With vdW-DF-cx, we obtain for monoclinic HfNiSi3 (P2/m, no. 10) (+1.6% biaxial strain in the (100) plane, other dimensions held) a density of states within about 0.2 eV of the Fermi level of 0.199 states/eV per atom.
With WC, we obtain for AgSnSb (P3m1) a density of states within about 0.2 eV of the Fermi level of 0.462 states/eV per atom and a mean Fermi velocity of 8.549 10⁵ m/s.